Simulation summary

Within r²SCAN, NiPtBi2O8 (space group P2/m) is found to have a computed band gap of 0.00 eV.